Computed values

compound & system & theory & shortest nonbonded distance from C of the adsorbed species to Co of the substrate surface [Å] \\
\hline
benzene adsorbed on Co(0001), with a full layer of H in fcc hollows & non-dissociative adsorption, θ = 1.19 nm⁻² & r²SCAN+rVV10 & 3.71 \\